Computed values

GaBAsSb (Cc)
functional: LAK
hole effective mass m_h* harmonically averaged over directions: 0.159 m₀